{"formula": "monoclinic Ba2Cu2STe2", "sg": "C2/m, #12", "xc": "DFT (PBEsol)", "harmonic average of the effective mass of holes over crystal directions [m₀]": 0.516, "G_Hill [GPa]": 22.31, "Young's modulus (Voigt–Reuss–Hill average) [GPa]": 57.56, "highest phonon frequency at q = 0 for the cell used in the calculation [cm⁻¹]": 268.4, "ν (Hill average)": 0.290, "aggregate compressional wave velocity VP [km/s]": 3.493}
{"formula": "rhombohedral NaBiHf2O6", "sg": "R3, #146", "xc": "r²SCAN+D3(BJ)-ATM", "harmonic average of the effective mass of holes over crystal directions [m₀]": 2.890}
{"formula": "monoclinic K2ThAu2Te4", "sg": "C2/m, #12", "xc": "DFT (PBEsol)", "remark": "doubtful", "harmonic average of the effective mass of holes over crystal directions [m₀]": 0.257}
{"formula": "triclinic LiRuCl6", "sg": "P-1, #2", "xc": "DFT (r2SCAN)", "remark": "doubtful", "harmonic average of the effective mass of holes over crystal directions [m₀]": 1.538}